r2SCAN+SOC gives the (100) surface plane of ZrTiAs [I4/mmm, no. 139] (3.7 Å thick) an average DOS within approximately ±0.2 eV of the Fermi level of 1.415 states/eV per atom. DFT (PBEsol) predicts that the (100) surface plane of V2Mo5 [C2/m, no. 12] (9.6 Å thick) has an average DOS within approximately ±0.2 eV of the Fermi level of 0.907 states/eV per atom. PBEsol+D3 gives a (110) film of MgGeO3 (about 8 Å thick, with Se for the outermost O) an average DOS within approximately ±0.2 eV of the Fermi level of 0.099 states/eV per atom. hybrid DFT (HSE06) predicts that the (11-20) surface plane of Ta7Mo [R-3m, no. 166] (6.9 Å thick) has an average DOS within approximately ±0.2 eV of the Fermi level of 0.977 states/eV per atom.